First-principles data

Crystal	Case	Theory	Remark	Adsorption energy before reaction (negative if bound) [eV]	Reaction energy ΔE, separated reactants → product [eV]
otherwise H-covered Si(110)	reaction Ga(CH3)3(g) → Ga(CH3)2* + CH3* (dissociative adsorption) at two bonded surface atoms (bare Si and bare Si), 1.25 nm² cell	r2SCAN+rVV10	not checked against measurements	-0.73	-2.88